First-principles data

At the DFT-r2SCAN level, Ga$_3$Pt$_4$NiCa$_2$ in P$\bar{4}$m2 shows a nearest neighbours (Pt–Ga) of 2.44 Å, a nearest neighbours (Ni–Pt) of 2.52 Å and a nearest neighbours (Ca–Pt) of 3.10 Å.
At the r²SCAN+rVV10 level, InTl$_5$Cl$_6$ in C2/m shows an electron density of states mass of 0.84 m_e, an effective density of conduction states at 300 K of 1.9e+19 per cm³, a distance to the next conduction band of 1.03 eV, a hole mass of 0.62 m_e, a hole density of states mass of 1.1 m_e and an effective density of valence states at 300 K of 2.8e+19 per cm³.
According to r²SCAN+rVV10, Bi$_2$In$_2$Y$_5$ in Cmce has a volume of 29.1 Å³/atom.
At the DFT-r2SCAN level, UK$_2$O$_2$Se$_2$ in C2/m shows a calculated least direct gap of 1.38 eV and a calculated band gap with spin-orbit coupling of 1.06 eV.
At the DFT-r2SCAN level, Nb$_2$SnF$_{11}$ in Ibam shows a density of 3.99 g/cm³.
According to r²SCAN+U, Rh$_2$Cu$_2$Ca$_5$O$_{12}$ in P1 has a nearest neighbours (Rh–O) of 1.87 Å, a nearest neighbours (Cu–O) of 1.94 Å and a nearest neighbours (Ca–O) of 2.29 Å.
At the r²SCAN+rVV10 level, Sc$_3$CeNa$_3$Se$_8$ in R$\bar{3}$m shows an electron density of states mass of 33 m_e, an effective density of conduction states at 300 K of 4.7e+21 per cm³, a distance to the next conduction band of 0.18 eV, a hole mass of 1.0 m_e, a hole density of states mass of 2.4 m_e and an effective density of valence states at 300 K of 9.3e+19 per cm³.
At the DFT-HSE06 level, CuCaRb$_2$Cl$_5$ in Cmc2$_1$ shows a calculated band gap of 4.08 eV.
At the DFT-r2SCAN level, SrPt2Sb2 in I4/mmm shows a mean Bader basin volume (Sr) of 19.9 Å³, a mean Bader basin volume (Pt) of 25.7 Å³ and a mean Bader basin volume (Sb) of 24.8 Å³.
According to DFT-r2SCAN, SnPt$_6$Mn in P4/mmm has an interband ε2 (0.5 eV) of 41, an interband ε2 (0.75 eV) of 33, an interband ε2 (1 eV) of 28, an interband ε2 (1.25 eV) of 31, an interband ε2 (1.5 eV) of 35 and an interband ε2 (2 eV) of 31.
At the DFT-r2SCAN level, Nb$_2$HfP in Cmcm (remark: metallic, and in good metals electrons carry most of the heat) shows a bulk over shear modulus of 1.84, a longitudinal sound speed of 5.74 km/s, a transverse sound speed of 3.22 km/s, a mean sound speed of 3.59 km/s, a Debye temperature of 412 K and a minimum lattice thermal conductivity of 1.0 W/(m K).
At the DFT-r2SCAN level, In$_2$PdSrSi in I4mm shows a colour CIELAB (L*) of 81, a colour CIELAB (a*) of -3, a colour CIELAB (b*) of 0.00 and a colour CIELAB (C*) of 3.